Simulation summary

optB88-vdW run on Ga4NP2As [Pmm2, orthorhombic] finished: density of electronic states g(E) within roughly 0.4 eV on either side of the Fermi level = 0.027 states/eV per atom
optB88-vdW run on TaSnSe4 [P2/m] finished: density of electronic states g(E) within roughly 0.4 eV on either side of the Fermi level = 0.362 states/eV per atom
PBEsol run on Cu2AgAsSe4 [Pmn21, orthorhombic], on the lattice of AgCu2AsS4 finished: density of electronic states g(E) within roughly 0.4 eV on either side of the Fermi level = 0.551 states/eV per atom
AM05 run on In3MgSr2 [Cm, monoclinic] finished: density of electronic states g(E) within roughly 0.4 eV on either side of the Fermi level = 0.439 states/eV per atom